[r²SCAN] BaSr3Si2O8 (P-1): bulk modulus K = 87 GPa
[r²SCAN+rVV10] NaCuAl2Te4 (Pmn21): bulk modulus K = 42 GPa
[r²SCAN+rVV10] NbNOF6 (I213): bulk modulus K = 25 GPa
[r²SCAN] Ag2CdSiTe4 (Pmn21): bulk modulus K = 43 GPa